crystal, space group, system, functional, sum of O atomic spin populations [electrons], sum of Sc atomic spin populations [electrons], sum of Zr atomic spin populations [electrons]
monoclinic ZrO₂, P2₁/c, "(Sc(Zr) + V(O)) complex, charge state 0, total spin 1/2, O site with CN = 3 (avg. O–Zr 2.09 Å), point group ≈ C1", PBEsol on HSE06 geometries, 0.31, 0.13, 0.56